Computed values

## tetragonal Ta₃Cu₂ in I4/mmm, #139
SevenNet-0 (machine-learned potential) results
remark: without LO-TO splitting
ω_max(Γ): 182 cm⁻¹

## CaZnP in C2/m, +2% uniaxial strain along [010]
r2SCAN+rVV10 results
E_strained − E_unstrained: 2.004 meV atom⁻¹
uniaxial stress (+ tensile, − compressive): 1.497 GPa